DFT results

compound & symmetry & system & theory & remark & net spin moment of the cell [μB] & largest spin moment on one atom [μB] \\
\hline
ordered InP$_{0.75}$As$_{0.25}$ & P3m1 & In-site Sn (site 4 of 8), 1/24 substitution & MS-PBEl & doubtful & 0.494 & 0.081 \\